First-principles data

| Crystal | Symmetry | System | Method | Result |
|---|---|---|---|---|
| C14H11Br2Cu2N5 | P-1 | - | r2SCAN+rVV10 | electrons per atom (filled shells, Cu 3d) 9.8; band centre from the valence band top (filled shells, Cu 3d) -1.22 eV; electrons per atom (filled shells, C 2p) 2.4; band centre from the valence band top (filled shells, C 2p) -6.51 eV; electrons per atom (filled shells, N 2p) 3.4; band centre from the valence band top (filled shells, N 2p) -5.88 eV |
| AgRh₃La₆ | P2₁/m, monoclinic | - | DFT (r2SCAN) | mean Bader charge (La) 1.18 e; mean Bader charge (Rh) -1.89 e; mean Bader charge (Ag) -1.40 e |
| GaAuLa₄N | Cmcm, orthorhombic | - | DFT (r2SCAN) | quadrupole coupling size (N) 1.11 MHz; highest NQR line (N) 0.848 MHz |
| Pt₂PdTa | Pmmn, orthorhombic | - | DFT (r2SCAN) | shear modulus 96.8 GPa; Young's modulus 259 GPa; Poisson ratio 0.34; density 18.2 g/cm³; hydrostatic bulk modulus 267 GPa; universal anisotropy index 0.43 |
| SnGaCu₂La | P4/nmm, tetragonal | - | DFT (r2SCAN) | resistivity times mean free path along worst axis 20.7 ×10⁻¹⁶ Ω m² |
| ZrCo6Zn5 | Cmmm | - | DFT (r2SCAN) | largest spin moment within a sphere 1.49 μB; best other order less best altermagnet -31 meV per magnetic atom |
| Rh8SnSb2 | Immm | 119Sn Mössbauer spectrum | DFT (r2SCAN) | isomer shift against CaSnO3 or SnO2 (Sn) 1.30 mm/s; quadrupole splitting (Sn) 0.28 mm/s; field gradient Vzz (Sn) -3.36 ×10²¹ V/m²; field gradient's asymmetry (Sn) 0.32 |
| C₁₄H₁₀N₂O₄PtS₄ | P1̄, triclinic | - | r2SCAN+rVV10 | electron mass (at 14° from the normal to the bc plane) 0.68 m_e; electron mass (at 11° from [01−1]) 2.2 m_e; electron mass (at 11° from [111]) 7.4 m_e |